r2SCAN+rVV10 gives the (0001) surface of NdZnPO in R-3m (remark: 4f levels left out) an electron affinity χ from a semilocal functional of 3.28 eV and an IE (semilocal DFT) of 4.74 eV.
r2SCAN meta-GGA gives Ho₂HgO₄(001) in C2/m, #12 (remark: 4f levels left out) an electron affinity χ from a semilocal functional of 3.90 eV and an IE (semilocal DFT) of 6.62 eV.